| formula | symmetry | case | functional | remark | substitution energy [eV] |
|---|---|---|---|---|---|
| La5In2As | I4/mcm | Sn substitutional on As, 1 in 4 | PBEsol | - | 0.69 |
| Ti2TlC MAX phase | - | Si substitutional on C, 1 in 8 | PET-OMat-S (machine-learned potential) | - | 2.76 |
| Sn3O4 (tritin tetroxide) | P21/c | Mo substitutional on Sn (3-fold site), 1 in 12 | r2SCAN | doubtful: it includes the strain energy of another functional's geometry | 2.97 |
| Nb7V | I4/mmm | Zr substituting for V, 1 in 4 | PBEsol | - | 0.17 |
| Ag4InBi | F-43m | Pb substitutional on In, 1 in 4 | r2SCAN | doubtful | -0.18 |
| IrO2 | P42/mnm | Nb substituting for Ir, 1 in 8 | TM | doubtful: it includes the strain energy of another functional's geometry | -5.59 |
| FeCu2Al4 | I4/mmm | Ga substitutional on Al, 1 in 20 | r2SCAN+rVV10 | - | 0.26 |
| ZrPdAs | P31m | Hf substitutional on Zr, 1 in 9 | r2SCAN+SOC | doubtful: it includes the strain energy of another functional's geometry | 0.45 |